First-principles data

ωB97X-D3(BJ) run on gaseous MoOS⁺, doublet, cation of: oxosulfidomolybdenum finished: ω_1 (harmonic, 3 modes in ascending order) = 303 cm-1, ω_2 (harmonic, 3 modes in ascending order) = 578 cm-1, ω_3 (harmonic, 3 modes in ascending order) = 1118 cm-1
ωB97X-D3(BJ) run on transition state of the gas-phase abstraction Mo(N(CH3)2)4 + OH → Mo(CH3NCH2)(N(CH3)2)3 + H2O, doublet PES (remark: spin-contaminated) finished: d(C–H) of the breaking bond = 1.56 Å, C-H Mayer bond order (breaking bond) = 0.43, distance between the O and H atoms of the bond being made = 1.11 Å, Mayer's bond order for the nascent oxygen-hydrogen bond = 0.61
hybrid DFT (HSE06) run on orthorhombic NiPd2Te2 [Ibam, #72], r2SCAN-relaxed structure, c < a < b finished: areal ballistic conductance for transport normal to the (111) plane = 0.422 ×10¹⁵ S/m²
hybrid DFT (HSE06) run on zircon (ZrSiO4), missing Zr atom, charge +1, spin 1/2, about C1 symmetry, nucleus: O with 1 Si at 1.70 Å and 1 Zr at 2.38 Å, with the most spin (remark: the state is in doubt) finished: local p-channel spin population (PAW-sphere projection) = 0.701 electrons
rev-vdW-DF2//r2SCAN+rVV10 run on S-covered Al(110) at a coverage of 1.1 S atoms/nm², starting from the clean surface, cell area 0.90 nm² (remark: r2SCAN+rVV10 missed its lab check on level shifts) finished: Φ = 4.60 eV, Δφ vs. the unmodified surface = 0.34 eV
r2SCAN+rVV10//rev-vdW-DF2 run on Al(acac) adsorbed on Rh(111), acac: acetylacetonate (remark: the same calculation in rev-vdW-DF2 missed its lab check; the slab's lower magnetic state isn't used) finished: formation energy w.r.t. Al(s) + CH4(g) + H2O(g) + H2(g) = 2.21 eV
hybrid DFT (HSE06) run on Mo-site Sc in free-standing 2H-MoSe2 single layer (remark: such values missed their lab check) finished: ε(−/2−) − Ev = 1.78 eV, Ec − ε(−/2−) = 0.19 eV, vacuum-aligned ε(-1/-2) = -3.94 eV
transition-state theory on optB88-vdW//r2SCAN+rVV10 run on clean copper (111) surface, reaction Hf(OiPr)4 → Hf(OiPr)3* + OiPr* (Hf(OiPr)4 = tetraisopropoxohafnium) at a full inhibitor layer of butanethiol (bound by BuSH → C4H9S* + ½ H2; 6.1 per nm²), 1.48 nm² supercell, gas pressure 10 Pa (remark: not checked against measurements; a structure isn't fully relaxed; a surface atom is drawn up, over an unknown barrier; from a constrained structure, not a true saddle; its electronic state is in doubt; the final products' energy is unknown; with estimated vibrations) finished: log10 of net reaction events per site per second at 150 °C, disregarding competing reactions = -40.4, log10 of net reaction events per site per second at 250 °C, disregarding competing reactions = -33.5, log10 of net reaction events per site per second at 350 °C, disregarding competing reactions = -28.8